DFT results

compound  case  method  d<sub>min</sub>(N–Ta) [angstrom]
subsurface interstitial N under the Si-terminated TaSi2(10-12) surface  1.0 N atoms/nm², most stable site 2.15 to 4.3 Å deep  rev-vdW-DF2  2.26